We ran r²SCAN+rVV10 on the reaction O-W(NtBu)2(NMe2)* + H2S → O-W(NtBu)2(SH)* + HNMe2 (co-reactant's ligand exchange; following O-H* + W(NtBu)2(NMe2)2 → O-W(NtBu)2(NMe2)* + HNMe2; the grafted W is bonded to one O of the surface) on (101) surface of α-cristobalite SiO2 with 4.9 Q³ silanols per nm² (1.63 nm² cell) (remark: not checked against measurements) and found that its energy change on reactant adsorption (adsorbed minus separated) is -0.51 eV, its energy of the separated products relative to the separated reactants is -0.06 eV, its pre-desorption reaction energy E_rxn (vs. separated reactants) is -0.86 eV and its volatile by-product desorption energy is 0.80 eV.